First-principles data

amorphous InGaZnO4, O atom (bonded to 2 In and 2 Ga; 3.37 Å from the defect) at an O vacancy (charge +2; the missing O was bonded to 2 In, 1 Ga and 1 Zn; nearest metals In at 2.3 Å, Zn at 2.4 Å, In at 2.5 Å, Ga at 2.8 Å and Zn at 3.3 Å) by HSE06 on r2SCAN geometries (remark: such values missed their lab check; a learned potential made the glass) -> quadrupole coupling C_Q of ¹⁷O -2.43 MHz